DFT results

Q: What does ωB97M-V/SMD//B3LYP-D4 give for the aqueous cleavage of the Si-O bond of Si(OSi(OH)3)(OH)2-OSi(OH)3 (a cluster model of SiO2) by H3PO4 (3 further explicit waters, etchant at 1 mol/L, associative path) (remark: this method missed its lab check)?
A: The electronic complexation energy (reactant complex minus separated reactants) is -68.5 kJ mol⁻¹, the electronic energy of the Si–O bond-forming first transition state with respect to the separated reactants is -20.0 kJ mol⁻¹, the electronic energy of the intermediate adduct with respect to the isolated reactants is -24.1 kJ mol⁻¹, the electronic energy of the second transition state (Si–O bond breaking with hydrogen transfer) with respect to the isolated reactants is -11.1 kJ mol⁻¹ and the E_elec(PC) rel. to isolated reactants is -61.6 kJ mol⁻¹.

Task: estimate the ωB97M-V/SMD//B3LYP-D4 result for the aqueous cleavage of the Si-H bond of Si(OSiH3)(SiH3)2-H (a cluster model of silicon's native oxide) by water (3 further explicit waters, in pure water, associative path) (remark: this method missed its lab check).
Answer: electronic complexation energy (reactant complex minus separated reactants) -21.5 kJ mol⁻¹, ΔEel(separated reactants → TS1, Si–O formation + 2 H transfers) 39.9 kJ mol⁻¹, electronic energy of the intermediate adduct with respect to the isolated reactants 38.2 kJ mol⁻¹, TS2 electronic energy referenced to the free reactants (Si-H bond-breaking and H-transfer step) 54.4 kJ mol⁻¹ and E_elec(PC) rel. to isolated reactants -82.0 kJ mol⁻¹

Q: What does ωB97M-V/SMD//B3LYP-D4 give for the aqueous cleavage of the Si-N bond of Si(OH)3-NHSiH3 (a cluster model of silicon nitride) by F⁻ (1 further explicit water, etchant at 1 mol/L, associative path) (remark: this method missed its lab check; with so few waters the separated reactants lie too high, so the etchant seems too reactive)?
A: The electronic complexation energy (reactant complex minus separated reactants) is -61.1 kJ mol⁻¹, the electronic energy of the Si–F bond-forming first transition state with respect to the separated reactants is -53.0 kJ mol⁻¹, the ΔEel (separated reactants → INT1 adduct) is -67.8 kJ mol⁻¹, the ΔE_elec of the H-transfer transition state TS2 vs. separated reactants is -19.3 kJ mol⁻¹, the electronic energy of the second intermediate (adduct) relative to the isolated reactants is -24.5 kJ mol⁻¹ and the electronic energy of the third transition state (Si–N bond breaking with hydrogen transfer) with respect to the isolated reactants is -21.3 kJ mol⁻¹.

Q: What does ωB97M-V/SMD//B3LYP-D4 give for Ge–O bond cleavage in Ge(OH)F2-OGe(OH)3 (a cluster model of GeO2) by HF2⁻ in aqueous solution (3 further explicit waters, etchant at 1 mol/L, associative path) (remark: this method missed its lab check)?
A: The electronic complexation energy (reactant complex minus separated reactants) is -69.5 kJ mol⁻¹, the electronic energy of TS1 (Ge–F bond formation and H transfer) relative to the separated reactants is -63.8 kJ mol⁻¹, the ΔEel (separated reactants → INT1 adduct) is -117.6 kJ mol⁻¹, the electronic energy of the second transition state relative to the separated reactants (Ge-F forms and H transfer) is -100.3 kJ/mol, the electronic energy of the second intermediate (adduct) relative to the isolated reactants is -139.8 kJ mol⁻¹ and the third-step (H transfer) transition-state electronic energy relative to the reactants at infinite separation is -126.4 kJ mol⁻¹.

Task: estimate the ωB97M-V/SMD//B3LYP-D4 result for the aqueous cleavage of the Hf-N bond of Hf(NH2)3-NHHf(NH2)3 (a cluster model of a nitrogen-rich nitride of Hf) by HF with H3O⁺ (3 further explicit waters, etchant at 1 mol/L, its parts already together, a path on which the metal first binds the new group) (remark: this method missed its lab check; includes the metal's uptake of water; the metal may hold too few waters; forms with a further bridge, which can be much lower, were left out).
Answer: electronic complexation energy (reactant complex minus separated reactants) -731.2 kJ mol⁻¹, electronic energy of the Hf–F bond-forming first transition state with respect to the separated reactants -710.5 kJ mol⁻¹, electronic energy change from separated reactants to the intermediate in which the metal has gained a ligand other than water and the bond is still intact -798.1 kJ mol⁻¹, second-step (Hf–N bond scission) transition-state electronic energy relative to the reactants at infinite separation -739.5 kJ mol⁻¹ and E_elec(PC) rel. to isolated reactants -774.9 kJ mol⁻¹

Q: What does ωB97M-V/SMD//B3LYP-D4 give for aqueous Zr-O scission with H3PO4 as the etching species (ZrF3-OZr(OH)3 cluster for ZrO2) (3 further explicit waters, etchant at 1 mol/L, a path on which the metal first binds the new group) (remark: this method missed its lab check; includes the metal's uptake of water; the metal may hold too few waters; forms with a further bridge, which can be much lower, were left out)?
A: The electronic complexation energy (reactant complex minus separated reactants) is -174.8 kJ mol⁻¹, the electronic energy of the Zr–O bond-forming first transition state with respect to the separated reactants is -163.7 kJ mol⁻¹, the electronic energy of intermediate I1 (bond retained, non-aqua ligand newly attached to the metal) measured from the separated-reactant limit is -224.6 kJ mol⁻¹, the electronic energy of TS2 (2 H transfers) relative to the separated reactants is -169.9 kJ mol⁻¹, the ΔEel of INT2 vs. separated reactants (scissile bond intact, new non-aqua ligand on the metal) is -224.5 kJ mol⁻¹ and the electronic energy of the third transition state (formation of the Zr–O bond) with respect to the isolated reactants is -187.3 kJ mol⁻¹.

Q: What does ωB97M-V/SMD//B3LYP-D4 give for Ge-Si hydrolysis aided by F⁻ (aqueous, SiGe modeled as the cluster GeH2(SiH3)-SiH3) (3 further explicit waters, etchant at 1 mol/L, direct path with no adduct) (remark: this method missed its lab check)?
A: The electronic complexation energy (reactant complex minus separated reactants) is -23.1 kJ mol⁻¹, the intermediate's electronic energy (after bond scission and attachment of a new group to the center) referenced to the reactants at infinite separation is 118.7 kJ mol⁻¹, the electronic energy of TS2 (2 H transfers) relative to the separated reactants is 130.9 kJ mol⁻¹ and the E_elec(PC) rel. to isolated reactants is -13.0 kJ mol⁻¹.

Q: What does ωB97M-V/SMD//B3LYP-D4 give for Si-Si bond cleavage in SiH2(OH)-SiH3 (a cluster model of silicon) by HF2⁻ in aqueous solution (3 further explicit waters, etchant at 1 mol/L, associative path) (remark: this method missed its lab check)?
A: The electronic complexation energy (reactant complex minus separated reactants) is -34.1 kJ mol⁻¹, the electronic energy of the Si–F bond-forming first transition state with respect to the separated reactants is -12.0 kJ mol⁻¹, the ΔEel (separated reactants → INT1 adduct) is -27.2 kJ mol⁻¹, the second-transition-state electronic energy ΔE measured from the isolated reactants (Si–Si bond scission) is 1.8 kJ mol⁻¹, the electronic energy ΔE of intermediate 2 (after bond scission, with a new group bound to the centre) referenced to the free reactants is -3.7 kJ mol⁻¹ and the third-step (H transfer) transition-state electronic energy relative to the reactants at infinite separation is 7.0 kJ mol⁻¹.

Q: What does ωB97M-V/SMD//B3LYP-D4 give for Si–Si bond scission by aqueous OH⁻ in Si(GeH3)2(OH)-SiH3 (SiGe cluster model) (3 further explicit waters, etchant at 1 mol/L, associative path) (remark: this method missed its lab check)?
A: The electronic complexation energy (reactant complex minus separated reactants) is -82.5 kJ mol⁻¹, the electronic energy of the Si–O bond-forming first transition state with respect to the separated reactants is -33.6 kJ mol⁻¹, the ΔEel (separated reactants → INT1 adduct) is -70.7 kJ mol⁻¹, the second-transition-state electronic energy ΔE measured from the isolated reactants (Si–Si bond scission) is -48.4 kJ mol⁻¹, the electronic energy ΔE of intermediate 2 (after bond scission, with a new group bound to the centre) referenced to the free reactants is -65.2 kJ mol⁻¹ and the third-step (H transfer) transition-state electronic energy relative to the reactants at infinite separation is -52.3 kJ mol⁻¹.

Q: What does ωB97M-V/SMD//B3LYP-D4 give for the aqueous cleavage of the Si-O bond of Si(CH3)-O at a corner of the cage Si4O6, whose other corners bear H (a cluster model of a low-k organosilicate) by water (helped by H3PO4) (3 further explicit waters, etchant at 1 mol/L, direct path with no adduct) (remark: this method missed its lab check)?
A: The electronic complexation energy (reactant complex minus separated reactants) is -31.2 kJ mol⁻¹, the electronic energy of the transition state relative to the separated reactants (Si-O forms, Si-O breaks and 4 H transfers) is 20.2 kJ/mol and the E_elec(PC) rel. to isolated reactants is -94.4 kJ mol⁻¹.

Q: What does ωB97M-V/SMD//B3LYP-D4 give for Si-Si bond breaking in Si(GeH3)2(OH)-SiH3 (cluster model of SiGe, etchant: HF, solvent: water) (3 further explicit waters, etchant at 1 mol/L, associative path) (remark: this method missed its lab check)?
A: The electronic complexation energy (reactant complex minus separated reactants) is -34.4 kJ mol⁻¹, the ΔEel(separated reactants → TS1, Si–F formation + 2 H transfers) is 1.8 kJ mol⁻¹, the electronic energy of the intermediate adduct with respect to the isolated reactants is -6.4 kJ mol⁻¹, the electronic energy of the second transition state relative to the separated reactants (Si-Si breaks and 2 H transfers) is 38.6 kJ/mol and the E_elec(PC) rel. to isolated reactants is -136.1 kJ mol⁻¹.

Task: estimate the ωB97M-V/SMD//B3LYP-D4 result for the aqueous cleavage of the Si-H bond of Si(OSiH3)(SiH3)(OH)-H (a cluster model of silicon with oxygen) by HF2⁻ (3 further explicit waters, etchant at 1 mol/L, associative path) (remark: this method missed its lab check).
Answer: electronic complexation energy (reactant complex minus separated reactants) -36.6 kJ mol⁻¹, electronic energy of the Si–F bond-forming first transition state with respect to the separated reactants -23.8 kJ mol⁻¹, electronic energy of the intermediate adduct with respect to the isolated reactants -46.4 kJ mol⁻¹, TS2 electronic energy referenced to the free reactants (Si-H bond-breaking and H-transfer step) -15.9 kJ mol⁻¹ and E_elec(PC) rel. to isolated reactants -116.8 kJ mol⁻¹